When the complex formed by a substitutional Se atom and a substitutional In atom in elemental silicon-I (net magnetization 0 μB (q = +1), 1 μB (q = 0)) is calculated with DD-r²SCAN (remark: such values missed their lab check), the PL FWHM (0 K, electron capture, initial charge +1) is 0.06 eV and the emission FWHM at 0 K for hole capture in charge state 0 is 0.07 eV.

We ran DFT (r2SCAN) on substitutional Ta on the Ga site in ZB gallium monoarsenide (net magnetization 1 μB (q = +1), 2 μB (q = 0)) (remark: such values missed their lab check) and found that its PL FWHM (0 K, electron capture, initial charge +1) is 0.10 eV and its emission FWHM at 0 K for hole capture in charge state 0 is 0.10 eV.